Calculated properties

Task: estimate the r²SCAN result for a freestanding 1.7 nm thick membrane with (001) surface orientation, made of TiSi₂ in Fddd (with a the shortest axis and c the longest, 8 atomic layers, 300 K, current along [1-10]) (remark: not checked against measurements).
Answer: ballistic conductance per width 10.2 G₀/nm, ballistic conductance per cross-sectional area 0.466 ×10¹⁵ S/m², ratio to the bulk's ballistic conductance per area 0.748 and ratio to the bulk's conductivity (at the same constant relaxation time) 0.490

Task: estimate the RPBE//rev-vdW-DF2 result for the reaction Al(acac)(CH3)2* → Al(acac)(CH3)* + CH3* on Al/Co-terminated CoAl(110) (acac: acetylacetonate) (remark: this method puts whole depositions too far uphill; the program warned about an electronic state).
Answer: reaction energy (each species adsorbed separately) -0.54 eV

Task: estimate the ωB97M-V//ωB97X-D3(BJ) result for the gas-phase ion-pair formation e⁻ + InMe2(CH2Ph) → InMe2⁺ + CH2Ph⁻ + e⁻ (remark: not checked against measurements).
Answer: thermochemical threshold energy at 0 K 7.22 eV

Q: What does r²SCAN with semicore states give for an O atom (bonded to 1 Ga and 3 Zn at 1.85 to 2.12 Å) in non-crystalline InGaZnO₄ formed by cooling at 3 kelvin per picosecond (defect-free, quenched sample 5) (remark: such values missed their lab check; a learned potential made the glass)?
A: The quadrupole coupling C_Q of ¹⁷O is -3.47 MHz.

Q: What does r²SCAN+rVV10//rev-vdW-DF2 give for *CH₃NH → *CH₃N + *H on Mo₅Si₃(110) (Si-terminated) (remark: not checked against measurements)?
A: The reaction energy (each species adsorbed separately) is -0.37 eV.

Q: What does HSE06 on r²SCAN geometries give for a Zn atom (bonded to 5 O at 1.90 to 2.40 Å) in non-crystalline In–Ga–Zn oxide with [In]:[Ga]:[Zn] = 3:1:1 (defect-free, quenched sample 4) (remark: such values missed their lab check; a learned potential made the glass)?
A: The quadrupole coupling C_Q of ⁶⁷Zn is 19.8 MHz.

Q: What does PBEsol on HSE06 geometries give for the In_Si-Feᵢ complex in Si (charge 0, spin 3/2, about C2v symmetry, nucleus: Si with 4 Si at 2.35 to 2.39 Å and 1 Fe at 2.81 Å, 2.81 Å from the atom with the most spin) (remark: the isotropic part lacks core polarization)?
A: The isotropic ²⁹Si hyperfine coupling a is -4.45 MHz and the axial ²⁹Si hyperfine coupling b (A∥ = a + 2b) is 0.79 MHz.

Task: estimate the r²SCAN result for an O atom (bonded to 3 Ga; 3.10 Å from the defect) at interstitial H (charge +1; as a hydroxyl; nearest metals Ga at 2.5 Å, Ga at 2.6 Å, In at 2.7 Å, Ga at 2.7 Å and In at 2.9 Å) in indium gallium oxide (amorphous, 1 In per 2 Ga) (remark: not checked against measurements; a learned potential made the glass; includes a lasting rearrangement of the glass; without the cell's charged background, about 0.2 eV higher per unit of positive charge; with the core hole its sign may differ).
Answer: initial-state O 1s binding-energy shift (relative to its element's mean in the defect-free film) 0.39 eV and initial-state O 1s binding-energy shift (relative to the same atom without the defect) 0.64 eV